Calculated properties

orthorhombic VRb3Si2O7 (Cmcm) by PBE+U -> largest single-site spin moment (m_max) 1.890 μ_B
Mg3Zn (Pm-3m) by PBEsol -> density of states within about 0.2 eV of the Fermi energy 0.409 states/eV per atom, Fermi velocity averaged over the Fermi surface 10.83 10⁵ m/s
triclinic NbLi4KO5 (P-1), (001) in-plane biaxial strain of +1.5% by PET-OMAD-S+D3(BJ) (machine-learned potential) -> cell volume per atom 10.5 Å³ per atom
trigonal AgSbSe2 (P3m1), P = 2 GPa by PBEsol -> a-axis lattice constant 4.628 Å, c-axis lattice parameter 5.945 Å, volumetric mass density 5.837 g/cc, average nearest-neighbour interatomic distance 2.585 Å, smallest first-neighbour distance of silver 2.624 Å, maximum first-shell bond length around silver 2.699 Å [experiment: AgSbSe2 (cubic, Fm-3m) at ambient pressure: density 6.64 g/cm³]
SnGeBi4Te8, two-dimensional crystal, uniaxial ε = -1% along the shortest lattice translation by PBE -> valence band maximum below the vacuum level 4.00 eV
Si3GeSn2 (Imm2), -1.6% uniaxial strain along [001] by r2SCAN -> a-axis lattice constant 4.116 Å, b lattice parameter 4.149 Å, c-axis lattice parameter 17.41 Å, volumetric mass density 4.403 g/cc, average nearest-neighbour interatomic distance 2.476 Å, smallest first-neighbour distance of germanium 2.440 Å
rhombohedral graphite (C) (R-3m), starting from the C2/m structure by GFN1-xTB (tight binding) -> polycrystalline shear modulus in the Voigt-Reuss-Hill approximation 110.1 GPa, VRH Young's modulus 274.4 GPa, energy per atom referenced to the P63/mmc structure -0.01 meV per atom, νH 0.246 [experiment: C (diamond, Fd-3m): shear modulus 535.7 GPa, Young's modulus 1100 GPa (approximate value), Poisson's ratio 0.07 (298 K)]
güggenite (Cu2MgO3) by PBE -> density of states within about 0.4 eV of the Fermi energy 0.357 states/eV per atom
monoclinic MoFeSi2 (P2_1), (001) in-plane biaxial strain of -1% by PBEsol -> magnetic moment per atom 0.00 μB per atom
In3GaP2As2 (Cm), -0.8% biaxial strain in the (010) plane by PBE -> cell volume per atom 26.2 Å³ per atom
cubic TiBaO3 (Pm-3m), at the lattice parameters of BaPbO3 by SevenNet-0 (machine-learned potential) -> bulk modulus B0 65 GPa [experiment: unstrained TiBaO3 (tetragonal, P4mm): bulk modulus 177 GPa (293 K, polycrystal average from single-crystal data)]
Sb3AsS3 (R3m) by rSCAN -> mh* (harmonic average over directions) 1.085 m_0